Calculated properties

CdSnP2 (R3m), +0.75% uniaxial strain along [0001]; PBE; density of states within about 0.2 eV of the Fermi energy: 0.153 states/eV per atom; mean Fermi velocity ⟨vF⟩: 3.204 10⁵ m/s; strain energy Es: 0.393 meV per atom; uniaxial stress (+ tensile, − compressive): 0.590 GPa
CaCo2S4 (Fd-3m); WC (remark: doubtful); direction-averaged hole mass mh (harmonic mean): 1.659 m_0
TaSe2, two-dimensional (2D) nanosheet; MACE-MPA-0 (machine-learned potential); average in-plane Young's modulus of the sheet: 66.35 N/m
Pd5CoSn2 (Pmm2), pressure: 2.5 GPa; PBE; N(EF): 0.573 states/eV per atom; spin polarization near the Fermi level: -34.46 %; largest atomic spin magnetic moment: 1.683 Bohr magnetons
ScPb2TaO6 (Amm2), +3.6% equibiaxial strain in (010), other strain components zero; HSE06; calculated energy gap: 3.97 eV
L12 PtNi3 (Pm-3m), on the lattice of PtCu3; PBE; magnetic moment per atom: 0.64 μB per atom; vs lab value: unstrained PtNi3 (Cu3Au type, Pm-3m): saturation moment per atom 0.415 μB (0 K, ordered state)
KAsGeO (R3m); MACE-MPA-0 (machine-learned potential) (remark: doubtful: it relaxed to a cell whose proportions differ from the given one's by over 8%); softest optical mode frequency at q = 0 (negative if unstable): 37.54 cm⁻¹
Ga4PAs3 (Amm2), -3% biaxial strain in the (001) plane; PET-OMat-S (machine-learned potential); softest optical mode frequency at q = 0 (negative if unstable): 48.41 cm⁻¹